{"formula": "transition state of the gas-phase oxidative addition Rh(C2H4)Cp + CH4 → RhH(C2H4)(CH3)Cp", "case": "singlet path", "xc": "ωB97X-D3(BJ)", "absolute frequency of the imaginary mode [1/cm]": 793, "sum of Hirshfeld charges on the atoms of the first reactant [e]": 0.08}
{"formula": "the transition state of the gas-phase protolysis Ir(EtCp)(chd) + HCOOH → Ir(HCOO)(chd) + EtCpH", "case": "singlet path; EtCpH: 1-ethylcyclopentadiene, chd: 1,3-cyclohexadiene", "xc": "ωB97X-D3(BJ)", "absolute frequency of the imaginary mode [1/cm]": 1496, "sum of Hirshfeld charges on the atoms of the first reactant [e]": 0.09}
{"formula": "transition state of the gas-phase abstraction Ir(EtCp)(cod) + CH3 → Ir(cyclo[C(CH2CH2)CHCHCHCH])(cod) + CH4", "case": "doublet path; cod: 1,5-cyclooctadiene", "xc": "ωB97X-D3(BJ)", "absolute frequency of the imaginary mode [1/cm]": 1847, "sum of Hirshfeld charges on the atoms of the first reactant [e]": 0.03, "total spin population on the atoms of the first reactant": 0.51}
{"formula": "transition state of the gas-phase protolysis Ir(MeCp)(chd) + HCl → Ir(chd)Cl + MeCpH", "case": "singlet path; MeCpH: 1-methylcyclopentadiene, chd: 1,3-cyclohexadiene", "xc": "ωB97X-D3(BJ)", "absolute frequency of the imaginary mode [1/cm]": 256, "sum of Hirshfeld charges on the atoms of the first reactant [e]": 0.53}
{"formula": "TS for the homogeneous vapor-phase exchange of ligands that converts Co(CH2CHCH2)(CO)3 and AlH3 into CoH(CO)3 and AlH2(CH2CHCH2)", "case": "singlet path", "xc": "ωB97X-D3(BJ)", "absolute frequency of the imaginary mode [1/cm]": 326, "r_Co–Al (extra reactant–reactant bond) [angstrom]": 2.55, "Co-Al MBO (additional reactant–reactant bond)": 0.29, "sum of Hirshfeld charges on the atoms of the first reactant [e]": 0.25}
{"formula": "TS for the homogeneous vapor-phase exchange of ligands that converts AlF3 and SiH2I2 into AlF2I and SiH2FI", "case": "singlet path", "xc": "ωB97X-D3(BJ)", "absolute frequency of the imaginary mode [1/cm]": 133, "sum of Hirshfeld charges on the atoms of the first reactant [e]": -0.16}
{"formula": "transition state of the gas-phase oxygen transfer Ru(PhEt) + N2O → RuO(PhEt) + N2", "case": "triplet path, step 2 of 2; PhEt: ethylbenzene", "xc": "ωB97X-D3(BJ)", "absolute frequency of the imaginary mode [1/cm]": 618, "r_Ru–N (extra reactant–reactant bond) [angstrom]": 2.24, "Ru-N MBO (additional reactant–reactant bond)": 0.38, "sum of Hirshfeld charges on the atoms of the first reactant [e]": 0.36, "total spin population on the atoms of the first reactant": 1.03}
{"formula": "abstraction saddle point of the gas-phase reaction RhCl3 + CH3 → RhCl2 + CH3Cl", "case": "doublet path, step 1 of 2", "xc": "ωB97X-D3(BJ)", "absolute frequency of the imaginary mode [1/cm]": 447, "r_Rh–C (extra reactant–reactant bond) [angstrom]": 2.36, "Rh-C MBO (additional reactant–reactant bond)": 0.43, "sum of Hirshfeld charges on the atoms of the first reactant [e]": -0.19, "total spin population on the atoms of the first reactant": 1.02}
{"formula": "the transition state of the gas-phase protolysis Ru(EtCp)(dmpd) + N2H4 → Ru(NH2NH)(dmpd) + EtCpH", "case": "singlet path; EtCpH: 1-ethylcyclopentadiene, dmpd: 2,4-dimethylpentadienyl", "xc": "ωB97X-D3(BJ)", "absolute frequency of the imaginary mode [1/cm]": 1509, "sum of Hirshfeld charges on the atoms of the first reactant [e]": -0.16}
{"formula": "the transition state of the gas-phase ligand exchange Si(CH3)3(N(CH3)2) + Si2H6 → SiH(CH3)3 + CH3N(CH3)SiH2SiH3", "case": "singlet path", "xc": "ωB97X-D3(BJ)", "absolute frequency of the imaginary mode [1/cm]": 168, "interatomic distance of the additional Si···Si contact between the reactants [angstrom]": 2.90, "Mayer bond order (MBO) of the additional Si···Si interaction between the reactants": 0.13, "sum of Hirshfeld charges on the atoms of the first reactant [e]": 0.10}
{"formula": "transition state of the gas-phase abstraction Ru(chd)(CO)3 + OH → Ru(cyclo[CH2CHCHCHCHCH])(CO)3 + H2O", "case": "doublet path; chd: 1,3-cyclohexadiene", "xc": "ωB97X-D3(BJ)", "absolute frequency of the imaginary mode [1/cm]": 366, "sum of Hirshfeld charges on the atoms of the first reactant [e]": 0.10, "total spin population on the atoms of the first reactant": 0.29}
{"formula": "the transition state of the gas-phase reaction Si(CH3)3(OCH3) + Si(OH)(CH3)(OSiH3)2 → Si(CH3)(OSiH3)2(OSi(CH3)3) + CH3OH", "case": "singlet path; second reactant: a molecular model of a silanol beside a methyl; surface modeled: a low-k organosilicate", "xc": "ωB97X-D3(BJ)", "absolute frequency of the imaginary mode [1/cm]": 260, "sum of Hirshfeld charges on the atoms of the first reactant [e]": 0.17}
{"formula": "transition state of the gas-phase ligand exchange Ti(N(CH3)2)4 + Al(CH3)3 → Ti(N(CH3)2)3(CH3) + Al(N(CH3)2)(CH3)2", "case": "singlet path", "xc": "ωB97X-D3(BJ)", "absolute frequency of the imaginary mode [1/cm]": 91, "sum of Hirshfeld charges on the atoms of the first reactant [e]": 0.07}
{"formula": "the transition state of the gas-phase protolysis Si(CH3)3(N(CH3)2) + HCOOH → Si(CH3)3(OCHO) + HN(CH3)2", "case": "singlet path", "xc": "ωB97X-D3(BJ)", "absolute frequency of the imaginary mode [1/cm]": 101, "sum of Hirshfeld charges on the atoms of the first reactant [e]": 0.17}
{"formula": "transition state of the gas-phase ligand exchange WOCl4 + SiH3N(CH3)2 → WO(N(CH3)2)Cl3 + SiH3Cl", "case": "singlet path", "xc": "ωB97X-D3(BJ)", "absolute frequency of the imaginary mode [1/cm]": 194, "sum of Hirshfeld charges on the atoms of the first reactant [e]": -0.01}
{"formula": "the transition state of the gas-phase insertion SiHCl3 + SiF2 → SiHF2SiCl3", "case": "singlet path", "xc": "ωB97X-D3(BJ)", "absolute frequency of the imaginary mode [1/cm]": 286, "sum of Hirshfeld charges on the atoms of the first reactant [e]": -0.06}